DFT results

tetragonal HfO₂:Lu,Nb (P42/nmc, 3.12% Lu and 3.12% Nb relative to all cations), unstressed, disorder represented by a single Hf₃₀LuNbO₆₄ quasirandom cell by PBEsol (remark: not checked against measurements) → calculated band gap (counting any defect levels) 3.32 eV
TiSi2 (Fddd), free-standing 0.95 nm diameter [100] nanowire, with a the shortest axis and c the longest, 24 atoms per repeat, as Ti8Si16 by r2SCAN (remark: partly reconstructed from the ideal cut; magnetic here, unlike the bulk, perhaps spuriously) → average bond length change upon relaxation from the ideal cut 0.2 %, maximum wire width measured from nucleus to nucleus 8.1 Å
(001) face of bare monoclinic HfO₂, ordered monolayer of the sulfonic acid C4H10O3S (R-SO3H → RSO3* + H*, R = butyl, H* on a surface anion), 2.53 molecules/nm², 2 per cell by rev-vdW-DF2 (remark: this kind of calculation missed its lab check; such tilts were far too large; includes a rearrangement of the surface) → avg. tail tilt vs. surface normal 51.5 °
amorphous HfSiO4, reaction Si-O + H2O → Si-OH + H-O of one molecule with one Si-O bond, at one 1.61 Å bond picked as typical, with the attacked Si bonded to 4 O, and the leaving O to 1 Si and 2 Hf at angles of 96° and 159° to the bond by r²SCAN+rVV10 (remark: a learned potential made the glass; other bonds change too) → ΔZPE of the pre-reaction complex (vs. free molecule + bare glass) 0.15 eV
amorphous In-Ga-Zn-O (In:Ga:Zn = 1:2:1), Ga atom (bonded to 4 O; 3.53 Å from the defect) at an O vacancy (charge +2; the missing O was bonded to 2 Ga and 1 Zn; nearest metals Zn at 2.2 Å, Ga at 2.3 Å, Ga at 2.6 Å, Zn at 3.3 Å and Zn at 3.5 Å) by r2SCAN (remark: not checked against measurements; a learned potential made the glass; without the cell's charged background, about 0.2 eV higher per unit of positive charge; with the core hole its sign may differ) → initial-state Ga 1s core-level binding energy shift relative to the Ga average in the defect-free film -0.22 eV, Ga 1s binding energy shift without final-state effects, relative to the same atom in the absence of the defect 0.08 eV
a-GaZnO (Ga:Zn = 1:2), Ga atom (neighbours O at 1.81, 1.86, 1.88 and 1.91 Å; nearest metal Zn at 2.84 Å; 4.48 Å from the defect) at an O vacancy (charge +1; the missing O was bonded to 2 Ga and 1 Zn; nearest metals Ga at 1.7 Å, Zn at 1.9 Å, Zn at 2.5 Å, Ga at 3.2 Å and Zn at 3.6 Å) by r2SCAN (remark: a learned potential made the glass; this form is never the stable one in HSE06) → spin-up minus spin-down s-electron count in the atomic PAW sphere 0.002 electrons, p-orbital spin population in the atom's PAW sphere 0.002 electrons, local d spin magnetization in the PAW sphere 0.001 electrons
amorphous SiO₂ with a surface OH density of 4.1 nm⁻², N atom (in C7H20NSi, which has no bond to the surface; bonded to H, 2 C and Si; donating an H bond to O) of reacted SiMe3(NEt2) (turned into C7H20NSi (with H from the slab, with no bond to the surface)), at a coverage of 0.69/nm² by HSE06 ΔSCF on r²SCAN+rVV10 geometries (remark: its lab check passed, but had no case like this; one small patch, and a learned potential made the glass; the surface is metastable, as it has a lower form; other products may be lower) → N 1s core-electron binding energy (CEBE) from the adsorbate-free substrate's vacuum level on a scale anchored to one measured line 406.02 eV
a-GaZnO (Ga:Zn = 1:5), Zn atom (bonded to 4 O; 2.78 Å from the defect) at interstitial H (charge -1; as H on metal; nearest metals Zn at 1.6 Å, Zn at 1.7 Å, Zn at 2.2 Å, Zn at 2.8 Å and Zn at 3.2 Å) by r2SCAN (remark: such values missed their lab check; a learned potential made the glass; usually not the lowest form at this charge; includes a lasting rearrangement of the glass; the sign means little, as η is near 1) → ⁶⁷Zn quadrupolar coupling constant C_Q 21.0 MHz, EFG asymmetry parameter η 0.90
ordered Hf₀.₅Zr₀.₅O₂ (Pc, #7), vacancy on the O sublattice (V(O)), polar orthorhombic phase, Hf and Zr in alternate (001) planes, charge -1, spin 1/2, on the O site with 2 Hf and 2 Zr at a mean 2.19 Å, about C1 symmetry, nucleus: Zr with 6 O at 2.10 to 2.42 Å, with the most spin by DD-PBE0 on HSE06 geometries (remark: hardly checked against measurements for such a metal; the orbital term is left out, and may be large; the isotropic part lacks core polarization) → b(⁹¹Zr) (axial hf coupling, A∥ = a + 2b) 7.38 MHz
non-crystalline InGaZnO₄, O atom (of a hydroxyl; neighbours Zn at 1.96 Å (which has 5 O), Zn at 2.10 Å (4 O), In at 2.25 Å (5 O); H at 0.978 Å; 0.98 Å from the defect) at interstitial H (charge -1; as a hydroxyl; nearest metals Zn at 2.4 Å, In at 2.6 Å, In at 2.6 Å, Zn at 2.8 Å and In at 3.2 Å) by r²SCAN ΔSCF (remark: a learned potential made the glass; it may ionize in a larger cell; metals trap two of the electrons, and in HSE06 such forms are almost never as stable as charge +1; includes a lasting rearrangement of the glass; without the cell's charged background, about 0.2 eV higher per unit of positive charge) → O 1s binding energy relative to the average for oxygen in the defect-free film 1.36 eV
interstitially N-doped Σ5 (310)[001] symmetric tilt GB in CsCl-type NiAl, segregant areal density 1.29 nm^-2 by LAK + Landauer transport (remark: the same calculation in r2SCAN missed its lab check on pure metals' clean boundaries) → excess specific resistance relative to the clean boundary 0.164 fΩ m², areal resistance 0.758 fΩ m², R̄ 43.1 %, Landauer conductance per unit cross-sectional area 0.5679 ×10¹⁵ S/m²
α-alumina, Ge substituting for Al (Ge(Al)), 0 charge state, S = 1/2, symmetry close to C3 by PBEsol on HSE06 geometries (remark: this charge is never the stable one) → total aluminum spin population 0.03 electrons, total germanium spin population 0.36 electrons, total oxygen spin population 0.61 electrons